{"compound": "monoclinic HfC2N4", "space_group": "P2/c", "method": "r2SCAN+rVV10", "cell volume per atom [Å³/atom]": 13.1}
{"compound": "monoclinic ScOI", "space_group": "P2_1/c", "method": "r²SCAN", "magnetic moment [Bohr magnetons per atom]": 0.00}
{"compound": "tetragonal Hf2CrLiN4", "space_group": "I-4m2", "method": "r²SCAN", "ρ [g/cm^3]": 9.36, "E_compound − E_competing phases [meV atom⁻¹]": 98, "cohesive energy per atom [eV per atom]": 6.07}
{"compound": "LiBa2Bi3", "space_group": "I4mm", "method": "r2SCAN+rVV10", "theoretical bandgap energy [eV]": 0.00}
{"compound": "triclinic NaSi2BO6", "space_group": "P1", "method": "r2SCAN, of the electrons alone, at long wavelengths", "refractive index (RI)": 1.521, "birefringence Δn": 0.009}
{"compound": "trigonal Cd2LiBr2Cl3", "space_group": "P3m1", "method": "TASK", "theoretical bandgap energy [eV]": 4.78}
{"compound": "cubic IrMg2H6", "space_group": "Fm-3m", "method": "linear response in PBEsol", "electron-phonon mass enhancement parameter λ": 2.19}
{"compound": "cubic ScTl3Cl6", "space_group": "Fm-3m", "method": "r²SCAN", "ρ [g/cm^3]": 4.45, "cohesive energy per atom [eV per atom]": 3.45}
{"compound": "CaBr2O4", "space_group": "Fddd", "method": "HSE", "theoretical lowest direct bandgap [eV]": 3.06}
{"compound": "Na4PtAu", "space_group": "I422", "method": "GGA-PBEsol", "magnetic moment [Bohr magnetons per atom]": 0.00}
{"compound": "tetragonal BeZn3Te4", "space_group": "I-42m", "method": "HSE", "theoretical lowest direct bandgap [eV]": 2.67, "ρ [g/cm^3]": 5.46, "E_compound − E_competing phases [meV atom⁻¹]": 10}
{"compound": "rhombohedral SnTi2BaO6", "space_group": "R3m", "method": "evGW0 from r2SCAN", "minimum vertical QP gap in eigenvalue-only self-consistent GW with fixed W (evGW0) [eV]": 3.78}
{"compound": "BaPdH3", "space_group": "I4/mcm", "method": "GGA-PBEsol", "ρ [g/cm^3]": 6.59, "N(EF) [per eV per atom]": 0.20}
{"compound": "Na2AgBi", "space_group": "P63/mmc", "method": "r2SCAN with spin-orbit coupling", "band gap calculated with r2SCAN including spin-orbit coupling [eV]": 0.16, "r2SCAN topological gap [eV]": 0.16}
{"compound": "orthorhombic Cs2Te2O5", "space_group": "Imm2", "method": "r²SCAN", "magnetic moment [Bohr magnetons per atom]": 0.00}
{"compound": "tetragonal BiAcTe", "space_group": "I4/mmm", "method": "optB86b-vdW", "ρ [g/cm^3]": 8.96, "E_compound − E_competing phases [meV atom⁻¹]": 13, "N(EF) [per eV per atom]": 0.17}